Task: estimate the PBEsol at r²SCAN's lattice result for a complex of a Si-on-C antisite and a vanadium atom occupying a Si lattice site in 4H-carborundum (#186) (4H polytype, charge state +3, point group Cs).
Answer: length of the shortest Si–C bond at the defect center 1.772 Å